Simulation summary

compound; symmetry; system; observed; theory; remark; result
SrAg2Sn3; P6/mmm; -; -; PBEsol+SOC; -; density of states within about 0.2 eV of the Fermi level 0.408 states/eV per atom
YMoGe; P4/nmm; -; -; r2SCAN; -; volume 19.9 Å³ per atom
BeCd2Zn5S8; R3m; -; -; MACE-MPA-0 (machine-learned potential); -; "shear modulus (Hill average) 26.23 GPa; Young's modulus (Hill average) 69.49 GPa; elastic constant C11 105.0 GPa; elastic constant C12 46.49 GPa; elastic constant C13 39.87 GPa; elastic constant C33 133.4 GPa"
Ba4SeTe3; Cmmm; -; -; SCAN; doubtful: it includes the strain energy of another functional's geometry; energy of formation -2.09 eV per atom
CsNaCl2; P4/nmm; -; -; WC; -; mean electron mass 0.42 electron masses
YAl3N4; I-42m; -; -; PBEsol; -; calculated smallest direct gap 2.926 eV
K2ZnO2; Ibam; -; -; HSE06; -; calculated band gap 3.71 eV
CsHO; Cmc21; biaxially strained by +1.5% in the (001) plane; -; r2SCAN; -; "lattice constant a 4.398 Å; lattice constant b 11.59 Å; lattice constant c 4.432 Å; density 4.410 g/cm³; mean distance to the nearest neighbour 1.652 Å; shortest distance from H to its first shell of neighbours 0.971 Å"
Ca2Zn4Si3Ge; Amm2; -; -; r2SCAN; -; "density 4.551 g/cm³; mean distance to the nearest neighbour 2.585 Å; lattice constant a 5.961 Å; lattice constant b 5.963 Å; lattice constant c 10.23 Å; mean distance from Si to its 5 nearest neighbours 2.474 Å"
Ga2NAs; P-4m2; at the lattice parameters of Ga2NP; -; PBEsol; -; "mean distance to the nearest neighbour 2.118 Å; mean distance from the As site to its 4 nearest neighbours 2.324 Å"
ottemannite Sn2S3; Pnma; -1.5% biaxial strain in the (001) plane; unstrained Sn2S3 (Pnma): band gap 1.1 eV (single crystal, 300 K, indirect, XPS and IPES); HSE06; -; calculated band gap 1.22 eV
Ti4Al; I4/m; -; -; HSE06; -; volume 16.7 Å³ per atom
VMnCd; I4mm; -; -; PBEsol; -; bulk modulus 156 GPa
SnBi4S7; P-3m1; -; -; rVV10; -; lowest optical phonon at the zone centre (negative if imaginary) 17.82 cm⁻¹
TiNbNi; Ima2; -; -; r2SCAN; -; resistivity at 300 K 73.9 μΩ cm
Nb6IrPd; I4/mmm; -; -; HSE06; -; calculated band gap 0.00 eV
InAu2Bi; Pmmn; -; -; BEEF-vdW; -; density of states within about 0.2 eV of the Fermi level 0.411 states/eV per atom
Sn8CSi; I-4; -; -; PET-OMAD-S (machine-learned potential); -; bulk modulus 53 GPa
WO2; Fm-3m; biaxially strained by -0.5% in the (001) plane; -; MS-B86bl; -; "density of states within about 0.2 eV of the Fermi level 1.490 states/eV per atom; mean Fermi velocity 1.953 10⁵ m/s; energy relative to the unstrained cell 0.061 meV/atom; mean in-plane stress, positive in tension -0.150 GPa"
BaSrAlNbO6; F-43m; -; -; r2SCAN; doubtful; mean electron mass 1.00 electron masses
CaPd2Sn; R-3m; -; -; HSE06; -; lowest optical phonon at the zone centre (negative if imaginary) 81.98 cm⁻¹
CuAl2-type Ta2Ni; -; +3% (001) biaxial strain, out-of-plane dimension fixed; -; EAM (force field); without LO-TO splitting; top optical phonon 287 cm⁻¹
α-AuO2F6; -; at 1 GPa; -; rVV10; without LO-TO splitting; top optical phonon 1656 cm⁻¹
Mn3Ga; Fm-3m; -; -; MACE-MPA-0 (machine-learned potential); not the ground state; lowest optical phonon at the zone centre (negative if imaginary) 142.9 cm⁻¹
KGaGeSe4; I-4; -; -; PBEsol; -; bulk modulus 18 GPa
FeRuRhGe; F-43m; -; -; vdW-DF2; without LO-TO splitting; top optical phonon 188 cm⁻¹
MgSc3Mn2; P4/mmm; at the lattice parameters of MgSc3Ru2; -; PBEsol+DMFT; -; calculated band gap 0.00 eV
TaPt; P4/nmm; biaxially strained by +1.5% in the (100) plane; -; r2SCAN; without LO-TO splitting; top optical phonon 181 cm⁻¹
LuAuSi; P63/mmc; -; -; HSE12; doubtful; density of states within about 0.2 eV of the Fermi level 0.306 states/eV per atom
RbLiGeF6; P312; +1.2% [0001]/[1-100] shear strain; -; r²SCAN+D3(BJ); -; "mean electronic relative permittivity 1.866; long-wavelength refractive index (mean over directions) 1.366"
GaTaO4; Cmmm; -; -; WC; -; hole mass (harmonic mean over directions) 1.859 m_e
LuAsO4; P4/nbm; -; -; ωB97X; -; calculated smallest direct gap 10.56 eV